Computed values

Within RPA@r2SCAN, B$_{4}$AsP$_{3}$ [No. 8] is found to have an enthalpy of mixing ΔH$_{mix}$ from the P63mc end members BAs and BP of 15.03 meV/atom.